Computed values

Compound, System, Functional, Remark, Defect level (0/-1) above EV of 4H-SiC [eV], E_CBM − ε(0/-1) in 4H-SiC [eV], Fermi level above the amorphous SiO2 VBM at which charge states 0 and -1 have equal formation energy [eV], Trap level (0/-1) below EC of a-SiO2 [eV]
interstitial H near the interface of SiO2 on the polar faces of 4H-SiC, "4.6 Å into the 4H-SiC from interface 1, the Si face, (0001), of 4H-SiC against SiO2, bonded to 1 C + 1 Si at charge +1, bonded to 3 Si at charge -1", HSE06, one site in one model; a metastable level; its depth differs with its charge; this method missed its lab check, 1.21, 1.92, 3.32, 4.15